First-principles data

Compound; Symmetry; Functional; Remark; CBM effective mass [mₑ]
sodium aluminum gallium sulfide (Na2AlGaS4); #82; DFT (PBEsol); -; 0.29
gold copper oxide (AuCu3O2); #3; HSE06 hybrid DFT; -; 1.14
In2MoO8Te; #65; HSE06 hybrid DFT; doubtful; 0.58
mercury gallium selenide (HgGa2Se2); #166; DFT (PBEsol); doubtful: it relaxed to a cell whose proportions differ from the given one's by over 8%; 0.11